{"formula": "Cd4 Hg1 Te5", "sg": "I4̄", "xc": "DFT-r2SCAN", "high-frequency dielectric constant ε_∞ (r2SCAN)": 8.41}
{"formula": "CsCuSe4", "sg": "P212121", "xc": "DFT-r2SCAN", "high-frequency dielectric constant ε_∞ (r2SCAN)": 6.66}
{"formula": "TlCu11Nb4Te16", "sg": "I-42m", "xc": "DFT-r2SCAN", "high-frequency dielectric constant ε_∞ (r2SCAN)": 9.03}
{"formula": "Mg6TiO8", "sg": "Fm-3m", "xc": "DFT-r2SCAN", "high-frequency dielectric constant ε_∞ (r2SCAN)": 3.31}
{"formula": "Ga2 O5 Sr2", "sg": "Pbca", "xc": "DFT-r2SCAN", "high-frequency dielectric constant ε_∞ (r2SCAN)": 3.35}
{"formula": "B6 Ba2 O12 Pb1", "sg": "R3̄", "xc": "DFT-r2SCAN", "high-frequency dielectric constant ε_∞ (r2SCAN)": 2.94}
{"formula": "Ga3 In1 O6", "sg": "P1̄", "xc": "DFT-r2SCAN", "high-frequency dielectric constant ε_∞ (r2SCAN)": 3.84}
{"formula": "As3 Sb1 Sn2 Zn2", "sg": "C2", "xc": "DFT-r2SCAN", "high-frequency dielectric constant ε_∞ (r2SCAN)": 15.49}
{"formula": "Ge1 Sc2 Te4", "sg": "C2/m", "xc": "DFT-r2SCAN", "high-frequency dielectric constant ε_∞ (r2SCAN)": 14.71}
{"formula": "Ge1 Na1 O4 Sm1", "sg": "Pnma", "xc": "DFT-r2SCAN", "high-frequency dielectric constant ε_∞ (r2SCAN)": 3.11}
{"formula": "AgCdAlTe3", "sg": "Cc", "xc": "DFT-r2SCAN", "high-frequency dielectric constant ε_∞ (r2SCAN)": 7.69}
{"formula": "Ag2 B1 In1 Se4", "sg": "I4̄", "xc": "DFT-r2SCAN", "high-frequency dielectric constant ε_∞ (r2SCAN)": 8.19}
{"formula": "Ag2CdSiS4", "sg": "I-42m", "xc": "DFT-r2SCAN", "high-frequency dielectric constant ε_∞ (r2SCAN)": 5.86}
{"formula": "Sr4Hf3O10", "sg": "I4/mmm", "xc": "DFT-r2SCAN", "high-frequency dielectric constant ε_∞ (r2SCAN)": 3.94}
{"formula": "Ba1 Bi2 O4", "sg": "C2/m", "xc": "DFT-r2SCAN", "high-frequency dielectric constant ε_∞ (r2SCAN)": 4.69}
{"formula": "Ca2 Cs3 F7", "sg": "I4/mmm", "xc": "DFT-r2SCAN", "high-frequency dielectric constant ε_∞ (r2SCAN)": 2.25}
{"formula": "Sc2TeS2", "sg": "Immm", "xc": "DFT-r2SCAN", "high-frequency dielectric constant ε_∞ (r2SCAN)": 8.85}
{"formula": "GeCN₃H₆I₃", "sg": "P2₁/c", "xc": "DFT-r2SCAN", "high-frequency dielectric constant ε_∞ (r2SCAN)": 3.91}
{"formula": "Al2 Si1 Te1", "sg": "I4̄2d", "xc": "DFT-r2SCAN", "high-frequency dielectric constant ε_∞ (r2SCAN)": 9.69}
{"formula": "stannite Cu₂ZnGeS₄", "xc": "DFT-r2SCAN", "high-frequency dielectric constant ε_∞ (r2SCAN)": 7.80, "experiment": "Cu2ZnGeS4 (phase not stated): electronic permittivity 6.3 (Sellmeier extrapolation to infinite wavelength, spectroscopic ellipsometry)"}
{"formula": "CaMgF4", "sg": "C2/c", "xc": "DFT-r2SCAN", "high-frequency dielectric constant ε_∞ (r2SCAN)": 2.08}
{"formula": "Ge1 In2 Mg1 N4", "sg": "Pc", "xc": "DFT-r2SCAN", "high-frequency dielectric constant ε_∞ (r2SCAN)": 5.93}
{"formula": "Mg1 O5 Zn4", "sg": "Cmc2₁", "xc": "DFT-r2SCAN", "high-frequency dielectric constant ε_∞ (r2SCAN)": 3.90}
{"formula": "B1 Se3 Tl1", "sg": "Cc", "xc": "DFT-r2SCAN", "high-frequency dielectric constant ε_∞ (r2SCAN)": 7.74}